Calculated properties

rock-salt ScSe (space group Fm-3m) / r²SCAN / density of states within about 0.4 eV of the Fermi energy: 0.620 states/eV per atom
Ca₃ScNBi₂ (space group Immm, #71) / r²SCAN / density of states within about 0.4 eV of the Fermi energy: 0.052 states/eV per atom
Ag4CuIn (space group Cm) / HSE06 / density of states within about 0.4 eV of the Fermi energy: 0.238 states/eV per atom
ZrNb₃C₃ (space group R3m, #160), neutral Zr vacancy (V_Zr), supercell of 28 atoms / r²SCAN / density of states within about 0.4 eV of the Fermi energy: 0.503 states/eV per atom